Simulation summary

loss of one Br atom from adsorbed SiBrCl2 to the surface, forming SiCl2* and Br*, on Si-terminated NbSi2(10-12) was studied in rev-vdW-DF2, where its Si-Br distance in the transition state (breaking bond) equals 3.14 Å, its magnitude of the transition state's imaginary frequency (rigid slab) equals 52 cm-1, its net Bader charge on the adsorbate in the transition state equals -0.65 e and its zero-point correction to the forward barrier equals -0.01 eV.
As_N in β-silicon nitride (at the N site with 3 Si neighbors (average distance 1.74 Å), spin moment 1 μB in the -3 charge state and 0 μB in the -4 charge state) was studied in HISS + one-dimensional multiphonon theory with HSE06 coupling (remark: it has rearranged away from the named sites; one charge is never the lowest (negative U); an unsure charge correction; the repulsion is overstated; such values missed their lab check badly, and real capture can be far faster), where its direct multiphonon capture cross-section at 300 K (electron capture at charge -3) equals 6.1e-21 cm².
Within HSE06-D3(BJ)//r2SCAN+rVV10, the etch step (*O)3SiF + HF(g) → (*O)2SiF2 + *OH (HF breaking the Si-O back bond, with a neighbouring group of the surface as the proton's relay) on a-SiO2 with 4.1 OH/nm² (Si site, starting bonds (Å): F 1.58, O 1.60, O 1.61, O 1.63, cell 1.45 nm²) (remark: not checked against measurements; one patch of a glass that a learned potential made; one site of one small amorphous model; the reference surface relaxed to a lower form; the surface is metastable, as it has a lower form) is found to have an adsorption energy before reaction (negative if bound) of -0.53 eV and a reaction energy (from the separated reactants to the product) of -1.33 eV.
lanthanum nickel phosphide (LaNi5P3) (Cmcm) (after r2SCAN structural relaxation, unit cell with a < c < b) was studied in r2SCAN + SOC, where its ballistic conductance per area (across the (001) plane) equals 0.339 ×10¹⁵ S/m², its ballistic conductance per area (across the (100) plane) equals 0.459 ×10¹⁵ S/m², its ballistic conductance per area (across the (010) plane) equals 0.359 ×10¹⁵ S/m², its ballistic conductance per area (across the (110) plane) equals 0.455 ×10¹⁵ S/m², its ballistic conductance per area (across the (101) plane) equals 0.457 ×10¹⁵ S/m² and its ballistic conductance per area (across the (011) plane) equals 0.371 ×10¹⁵ S/m².
Within HSE06, intermetallic CaPd5 (P6/mmm) (structure optimized with r2SCAN) is found to have a ballistic conductance per area (across the (0001) plane) of 0.848 ×10¹⁵ S/m², a ballistic conductance per area (across the (10-10) plane) of 0.577 ×10¹⁵ S/m², a ballistic conductance per area (across the (11-20) plane) of 0.582 ×10¹⁵ S/m² and a ballistic conductance per area (across the (10-11) plane) of 0.809 ×10¹⁵ S/m².
Within HSE06 (partly with r2SCAN force constants) + T-matrix and Boltzmann transport, Na_Ga in β-gallia (C2/m) (octahedrally coordinated Ga site, q = -2, defect density 1e20 cm⁻³, without phonon-carrier scattering, orientation-averaged) (remark: the same calculation in r2SCAN missed its lab check on dopants that give free carriers; the defect's scattering is probably a little low) is found to have a lattice thermal conductivity at 200 K of 22.9 W/(m K), a lattice thermal conductivity at 400 K of 10.8 W/(m K) and a lattice thermal conductivity at 600 K of 7.17 W/(m K).
Within scalar-relativistic Hartree-Fock, an isolated pair of neutral H and Y atoms (lowest electronic state found, classical scattering by the repulsive part of the potential, by centre-of-mass energy) (remark: not checked against measurements) is found to have a momentum-transfer cross section (at 100 eV) of 1.12 Å², a momentum-transfer cross section (at 300 eV) of 0.496 Å², a momentum-transfer cross section (at 1000 eV) of 0.161 Å² and a momentum-transfer cross section (at 3000 eV) of 0.0507 Å².
Within r2SCAN+rVV10, an unsupported (100) nanosheet comprising 6 cationic layers of orthorhombic Pbcn-Hf0.5Zr0.5O2 (uncapped, strained -1.5% along both in-plane axes, Hf and Zr each occupying every other cation plane, face indexed on a 4.9 × 5.7 × 5.2 Å lattice) (remark: not checked against measurements) is found to have an in-plane stress along the cell's 5.13 Å edge (of the equally strained bulk crystal, positive if tensile) of -2.63 GPa, an in-plane stress perpendicular to the cell's 5.13 Å edge (of the equally strained bulk crystal, positive if tensile) of -1.08 GPa and an in-plane shear stress magnitude along the cell's 5.13 Å edge (of the equally strained bulk crystal) of 0.00 GPa.
WO3 adsorbed on W(110) was studied in optB88-vdW//rev-vdW-DF2 (remark: the same calculation in rev-vdW-DF2 missed its lab check on binding energies), where its harmonic free energy of adsorption at 10 Pa (200 °C) equals -4.66 eV, its harmonic free energy of adsorption at 10 Pa (300 °C) equals -4.39 eV and its harmonic free energy of adsorption at 10 Pa (400 °C) equals -4.12 eV.
gaseous NI3⁺ (doublet, cation of: nitrogen triiodide) was studied in ωB97X-D3(BJ), where its harmonic wavenumber (mode 1 of 6 in ascending order) equals 110 cm-1, its harmonic wavenumber (mode 2 of 6 in ascending order) equals 111 cm-1, its harmonic wavenumber (mode 3 of 6 in ascending order) equals 187 cm-1, its harmonic wavenumber (mode 4 of 6 in ascending order) equals 223 cm-1, its harmonic wavenumber (mode 5 of 6 in ascending order) equals 702 cm-1 and its harmonic wavenumber (mode 6 of 6 in ascending order) equals 703 cm-1.
Within r2SCAN ΔSCF on r2SCAN+rVV10 geometries, an O atom (in Cl4HOSi2; bonded to H and Si; donating an H bond to O) of the adsorbed product of the step O-Si(SiCl3)Cl2* + H2O → O-Si(SiCl3)Cl(OH)* + HCl (earlier: Si2Cl6 binds at O-H and loses Cl as HCl; SiCl3 = trichlorosilyl) on a-InGaZnO4 (6.9 OH/nm²) (adsorbed at an areal density of 0.86/nm²) (remark: its lab check passed, but had no case like this; one small patch, and a learned potential made the glass; the surface is metastable, as it has a lower form; the product may have lower forms) is found to have a core-level O 1s binding energy (from the vacuum level of the adsorbate-free surface, calibrated to one measured line) of 536.79 eV, a core-level O 1s binding-energy shift (relative to the substrate's own line) of 2.24 eV, an initial-state part of the O 1s shift (relative to the substrate's own line) of 0.44 eV and a final-state (screening) part of the O 1s shift (relative to the substrate's own line) of 1.80 eV.
Within r2SCAN, vacancy-mediated migration of Co in NbB2 (niobium diboride) (P6/mmm) (on the Nb sublattice, in a pair with one Nb vacancy) (remark: this method missed its lab check; the ideal crystal is unstable in this method; an upper bound; a lower path may be missing) is found to have an activation energy of diffusion at a fixed vacancy concentration of 4.77 eV.
Within rev-vdW-DF2 on r2SCAN+rVV10 geometries, the reaction Si-N + H2 → Si-H + H-N of one molecule with one Si-N bond in Si52N56H16 model of Si-rich a-SiN:H with 13% hydrogen content (for the bond with the lowest-energy transition state found) (remark: barely checked against measurements; the glass is a bond-switching model; probably about 0.2 eV too low, to judge by coupled cluster on molecules) is found to have an activation barrier (from the molecule's lowest state beside the bond) of 1.44 eV.
Within PBE0-D3(BJ)//ωB97X-D3(BJ), GeH2(OH) → GeH(OH) + H (gas phase) (remark: not checked against measurements) is found to have a bond dissociation energy at 0 K of 1.81 eV.
Within scalar-relativistic Hartree-Fock, an isolated neutral F–Bi atom pair (most stable electronic state found, E = 0 for the dissociated atoms) (remark: not checked against measurements) is found to have an interaction energy (0.25 Å apart) of 7264.9 eV, an interaction energy (0.3 Å apart) of 4687.9 eV, an interaction energy (0.35 Å apart) of 3173.5 eV, an interaction energy (0.4 Å apart) of 2233.1 eV, an interaction energy (0.45 Å apart) of 1612.8 eV and an interaction energy (0.5 Å apart) of 1183.5 eV.
Within r2SCAN, one N atom replacing one O atom in amorphous Ga-Zn oxide (Ga:Zn atomic ratio 1:2) (charge 0, with N bonded to Zn at 1.93 Å, Ga at 1.94 Å, Zn at 1.95 Å, Zn at 2.06 Å) (remark: a learned potential made the glass) is found to have a Bader charge of that N of -1.30 e.